Simulation summary

Compound, Symmetry, Case, Functional, Result
CdTe, F4̄3m, "interstitial Na at the Cd core of the 30° Shockley partial, Burgers vector 1/6⟨112⟩, line along ⟨110⟩, glide plane (111), core structure: glide set, unreconstructed, one defect per 18.5 Å of line", r2SCAN, "nearest-neighbor distance of Na at the dislocation core, charge state +1 3.09 angstrom; Loewdin partial charge of the sodium atom at the dislocation core, for overall defect charge +1 0.59 e; separation between the most favourable binding site and the centre of the dislocation core in charge state +1 5.7 angstrom; excess Voronoi volume of its most stable site in the clean dislocation core, for charge state +1 2.0 %"
ZnO, P6₃mc, "Na on Zn's site at the threading screw (c-type) dislocation, b = [0001], u = [0001], lowest-energy core of those found, linear defect density 1/(10.4 Å)", r2SCAN, "nearest-neighbour distance of Na in the bulk, charge state -1 2.19 angstrom; Lowdin charge of Na, bulk defect in charge state -1 0.68 e"